First-principles data

transition-state theory on RPBE with r2SCAN+rVV10's prefactor gives an isolated W adatom on Cu(111) under 1.5% biaxial compressive strain (remark: not checked against measurements; only a scale, as the barrier is under 3 kT) a surface-diffusion hop rate per path, lowest-barrier direction, 25 °C of 6.3e+11 s⁻¹, a surface-diffusion hop rate per path, lowest-barrier direction, 100 °C of 7.3e+11 s⁻¹, a surface-diffusion hop rate per path, lowest-barrier direction, 250 °C of 8.5e+11 s⁻¹ and a surface-diffusion hop rate per path, lowest-barrier direction, 400 °C of 9.3e+11 s⁻¹.